First-principles data

Crystal & Space group & Case & Theory & Remark & Result \\
\hline
4H-carborundum & - & As-O pair (As$_\text{Si}$–O$_\text{i}$), 4H, quasi-cubic Si site, q = 0, S = 1/2, approx. C1 symmetry & r²SCAN on HSE06 geometries & this charge is never the stable one; probably depends on the cell's size & net unpaired spin on all arsenic atoms combined 0.01 electrons; net unpaired spin on all carbon atoms combined 0.30 electrons; net unpaired spin on all oxygen atoms combined 0.01 electrons; net unpaired spin on all silicon atoms combined 0.68 electrons \\
diamond cubic elemental silicon & Fd$\bar{3}$m & As-F pair (As$_\text{Si}$–F$_\text{i}$), charge state +1, total spin 1/2, point group approx. Cs & r²SCAN on HSE06 geometries & this charge is never the stable one; probably depends on the cell's size & net unpaired spin on all arsenic atoms combined 0.04 electrons; net unpaired spin on all fluorine atoms combined 0.02 electrons; net unpaired spin on all silicon atoms combined 0.93 electrons \\